Computed values

dinickel silicide (Pnma, No. 62), off-center F on the Ni site, Wyckoff 4c site of Ni, shortest interatomic distance 2.32 Å (to Si) | LAK + defect scattering theory (remark: not checked against measurements) | residual resistivity in the dilute limit (averaged over directions): 21.4 μΩ cm per at.%
*RuH2(PF3)3 → *RuH2(PF3)2 + *PF3 on the Al-terminated (100) facet of RuAl | r2SCAN+rVV10//rev-vdW-DF2 (remark: this method puts whole depositions too far uphill; an adsorbate has partly split) | reaction energy (each species adsorbed separately): -2.30 eV
H-saturated Ge(100)-2×1 (two H per dimer, one on each Ge), band of the Ge-H stretch of GeH bonded to three Ge (2 modes per cell) at the reacting site after the step Ge-H* + MoO2Cl2 → Ge-MoO2Cl* + HCl, A_cell = 1.3 nm² | r2SCAN+rVV10 (remark: not checked against measurements; this method's intensities are noisy on Si and Ge, and weak ones by twofold or more; the product may have lower forms) | infrared intensity (per cell, field normal to the surface): 27 km/mol
cobalt disilicide (Fm-3m, No. 225), fluorite structure, [111] tension at a constant hydrostatic pressure of 8 GPa, other stress components relaxed, stress and strain relative to the hydrostatic state | r2SCAN meta-GGA (remark: the structure may change to another form before the highest stress; past the first instability in r2SCAN) | transverse strain (along [1-10], at 25% tensile strain): -5.9 % | transverse strain (along [1-10], at 27.5% tensile strain): -6.4 % | transverse strain (along [1-10], at 30% tensile strain): -6.8 % | transverse strain (along [1-10], at 32.5% tensile strain): -7.4 % | transverse strain (along [1-10], at 35% tensile strain): -8.0 %
transfer of one chlorine atom from adsorbed Mo(NH)(OH)Cl to the Mo/N-terminated β-Mo2N(001) surface to leave adsorbed Mo(NH)(OH) | harmonic transition-state theory on r2SCAN+rVV10//rev-vdW-DF2 (remark: the same calculation in rev-vdW-DF2 missed its lab check on barriers) | log10 of the forward rate constant in s⁻¹ (200 °C): 11.4 | log10 of the forward rate constant in s⁻¹ (300 °C): 11.6 | log10 of the forward rate constant in s⁻¹ (400 °C): 11.7 | log10 of the backward rate constant in s⁻¹ (300 °C, per site at unit coverages): 9.7
the reaction NH3* + I* → NH2* + HI* on Si-terminated NiSi2(111) | RPBE//rev-vdW-DF2 (remark: not checked against measurements) | reaction energy (each species adsorbed separately): 1.05 eV
4H-SiC (P63mc), Ti on Si's site next to a vacancy of C, 4H polytype, charge +1, spin 1/2, on the hexagonal site of C and the quasi-cubic site of Si, about Cs symmetry, nucleus: C with 4 Si at 1.88 to 1.90 Å, 5.74 Å from the atom with the most spin | r2SCAN on HSE06 geometries (remark: in a test radical the isotropic part was over 25% off the all-electron value) | isotropic ¹³C hyperfine coupling a: 9.41 MHz | axial ¹³C hyperfine coupling b (A∥ = a + 2b): 1.36 MHz
Mg-substituted polar orthorhombic HfO2 with Mg on 3.12% of cation sites and 1.56% of the O sites vacant to compensate it, (001) film, -3% biaxial strain, Hf31MgO63 SQS cell, homogeneous polarization switching via the tetragonal phase | r2SCAN+rVV10 | volume per cation site (at the transition state): 31.66 Å³ | calculated band gap (at the transition state): 4.69 eV
tetragonal (P42/nmc) HfO2 with Gd on 12.5% of the cation sites, Ti on 6.25% of the cation sites and compensating vacancies on 3.12% of the O sites, stress-free, one quasi-random Hf26Gd4Ti2O62 cell | HSE06 on r2SCAN+rVV10 geometries (remark: not checked against measurements; the tetragonal cell is distorted, and is tetragonal only on average; nearer to cubic than to tetragonal; 4f levels left out) | calculated band gap (counting any defect levels): 4.71 eV
distorted cubic TaN(100), bare, with adsorbed GaCl3, not dissociated, surface concentration 0.65E14 cm-2 | r2SCAN+rVV10 (remark: partly dissociated, with a bond stretched by over 18%; the thin slab distorts; the surface is metastable, as it has a lower form; at best metastable, as a reacted form is lower in r2SCAN+rVV10) | deformation energy of the surface: 0.59 eV | deformation energy of the adsorbate: 3.05 eV | interaction energy of the deformed adsorbate and surface: -7.92 eV | nonlocal dispersion term of the adsorption energy: -0.47 eV | zero-point energy change on adsorption: 0.01 eV | highest harmonic wavenumber of the adsorbate: 401 cm-1
elementary step CCHCHCC* → CHCHCC* + C* on IrAl(110) with mixed Al/Ir termination | r2SCAN+rVV10//rev-vdW-DF2 (remark: the same calculation in rev-vdW-DF2 missed its lab check; the barrier may be too low, as DFT didn't follow the whole path) | activation barrier from the adsorbed reactant: 1.82 eV
copper (Fm-3m, No. 225), exchange of a solute Ta atom with a neighboring Cu vacancy, hop length 2.53 Å, hop vector (0, 0.5, 0.5) in units of the lattice vectors a, b, c | LAK + a wind-force scattering model (remark: the same calculation in r2SCAN missed its lab check; may depend on the cell's size) | electron-wind coefficient K, the wind's effective charge times the resistivity (negative if pushed along the electron flow) (current along the jump): -570 μΩ cm
MeOH adsorbed on diamond(100)-(2×1), with one H on each dimer atom, coverage 0.99 per nm², intact | RPBE-D3//r2SCAN+rVV10 (remark: not checked against measurements) | adsorption energy (negative if bound): -0.21 eV
gaseous W(SiMe3)F5⁻, doublet, anion of: pentafluoro(trimethylsilyl)tungsten | ωB97X-D3(BJ) | Hirshfeld charge on the W atom: 0.57 e | Hirshfeld charge on the trimethylsilyl ligand: -0.26 e | least positive Hirshfeld charge on one F atom: -0.32 e | most positive Hirshfeld charge on one F atom: -0.21 e | Hirshfeld spin population on the W atom: 0.79 | Hirshfeld spin population on the trimethylsilyl ligand: 0.03
reaction Rh(hfac)(CO)2(g) + 4 H2(g) → Rh(s) + 3/2 CF3CHO(g) + 5/2 CO(g) + 3/2 CH4(g) + 3/2 HF(g), hfac: hexafluoroacetylacetonate | ωB97M(2) with measured sublimation enthalpies (remark: the same calculation in ωB97M-V missed its lab check) | reaction enthalpy at 298 K: -0.78 eV
ordered Ga0.125Al0.875N (Cm, No. 8), phosphorus atom occupying a nitrogen lattice site (P_N), ordered alloy, Wyckoff position 2a, neighbors: 3 Al + 1 Ga, mean distance 1.91 Å | HSE06 hybrid DFT | zero phonon line (electron capture at charge +1): 4.36 eV | relaxation energy (electron capture at charge +1): 0.63 eV | mean phonon energy (electron capture at charge +1): 70 meV | lower bound on the Huang Rhys factor (electron capture at charge +1): 9.0 | classical barrier to nonradiative capture (electron capture at charge +1): 5.51 eV | emission peak if radiative (electron capture at charge +1): 3.73 eV